First-principles data

With DFT (r2SCAN), we obtain for As2Ca2Ge (space group P21/c, monoclinic) a hydrostatic pressure coefficient of the energy gap of 0.2 meV/GPa, a calculated band-gap deformation potential dE_g/d ln V of -0.01 eV, a calculated hydrostatic deformation potential of the lowest direct gap (dE/d ln V) of 0.76 eV and a bulk modulus of 47.0 GPa. Calculations on scheelite-type holmium vanadate with DFT (r2SCAN) yield an average net Bader charge per Ho atom of 2.29 e, an average net Bader charge per V atom of 2.31 e and an average net Bader charge per O atom of -1.15 e. Calculations on NaFe2Mo3O12 (space group P-1) with r²SCAN+U shifted to the HSE06 gap yield a long-wavelength refractive index of 2.11, an ε∞ of 4.45, a n at 589 nm of 2.05, a long-wavelength birefringence of 0.102, a Δn at 589 nm of 0.270 and a direct absorption edge (α = 1 μm⁻¹) of 1.16 eV. Calculations on Cs2MnF4 (space group I4/mmm) with hybrid DFT (HSE06) yield a maximum absolute local magnetic moment on Mn (atomic-sphere integration) of 4.25 μ_B. Calculations on Fe3MnTa2 (space group R-3m, rhombohedral) with DFT (r2SCAN) yield a Fe–Fe nearest-neighbor distance of 2.41 Å, a Mn–Fe nearest-neighbor distance of 2.44 Å and a Ta–Mn nearest-neighbor distance of 2.83 Å. With hybrid DFT (HSE06), we obtain for C12H22BN (space group P21) a calculated minimum vertical gap between the valence and conduction bands of 7.75 eV and a calculated band-gap energy (incl. SOC) of 7.69 eV. Calculations on Bi3GaZr2 (space group P-4m2, tetragonal) with DFT (r2SCAN) yield a Zr 4d orbital occupancy per atom of 3.1, a Zr 4d-band center vs. EF (occupied states) of -1.75 eV, a Ga 4s orbital occupancy per atom of 1.3, a Ga 4s-band center vs. EF (occupied states) of -5.98 eV, a Ga 4p orbital occupancy per atom of 2.2 and a Bi 6s orbital occupancy per atom of 1.7. Calculations on C16H20O (space group P21) with r²SCAN+rVV10 yield an E_f of -0.09 eV per atom. With DFT (r2SCAN), we obtain for Ga2Ni4Sc (space group Fmmm, orthorhombic) a resistivity × MFP, worst axis of 13.1 ×10⁻¹⁶ Ω m². With r²SCAN+rVV10, we obtain for Cr4VTe8 (space group P-3m1) a Cr–Te nearest-neighbor distance of 2.71 Å and a V–Te nearest-neighbor distance of 2.76 Å. With DFT (r2SCAN), we obtain for BaIrSi3 (space group I4mm, tetragonal) a Fermi-level density of states g(EF) in the presence of SOC of 0.37 per eV per atom. With DFT (r2SCAN), we obtain for Ti6GeSi2 (space group P-62m) a mean Bader atomic volume of titanium of 12.1 Å3, a mean Bader atomic volume of germanium of 22.9 Å3 and a mean Bader atomic volume of silicon of 23.8 Å3.